DFT results

Task: estimate the HSE06 result for the C interstitial near the SiO2/4H-SiC(11-20) interface (0.7 Å into the amorphous SiO2 from interface 2, bonded to 1 C + 1 O at charge +2, bonded to 1 C + 1 O + 1 Si at charge -2) (remark: one site in one model; a metastable level; this method missed its lab check).
Answer: transition level above valence band of amorphous SiO2 (+1/0) 2.46 eV and transition level below conduction band of amorphous SiO2 (+1/0) 5.01 eV